Simulation summary

Formula & Symmetry & Case & Theory & Remark & Result \\
\hline
SiO$_2$ & P3$_1$21 & alpha-quartz lattice, isotropic in-plane tensile strain on (0001), stress-free in the perpendicular direction & RPBE & past the first instability in r2SCAN & average in-plane true stress at 34% biaxial strain 45.6 GPa \\
W & Im-3m & under equibiaxial tensile strain in the (100) plane, relaxed along the normal & DFT-PBEsol & - & average in-plane true stress at 0.8% biaxial strain 4.71 GPa; average in-plane true stress at 2% biaxial strain 11.2 GPa; average in-plane true stress at 4% biaxial strain 20.7 GPa; average in-plane true stress at 6% biaxial strain 28.3 GPa; average in-plane true stress at 8% biaxial strain 33.3 GPa; average in-plane true stress at 8.6% biaxial strain 33.9 GPa \\